Calculated properties

## aqueous-phase [Ge(C4H4O5)(OH)3]−, trigonal bipyramidal, singlet, ligand bound by 1 alcohol O and 1 carboxyl O, protonated at carboxyl O; ligand, in any protonation state: L-malate
ωB97M-V/SMD//B3LYP-D4 with no outer waters results
Wiberg bond order from Ge to the ligand's alcohol O: 0.62
Wiberg bond order from Ge to the ligand's carboxyl O: 0.42
lowest Wiberg bond order from Ge to hydroxide: 0.65
highest Wiberg bond order from Ge to hydroxide: 0.72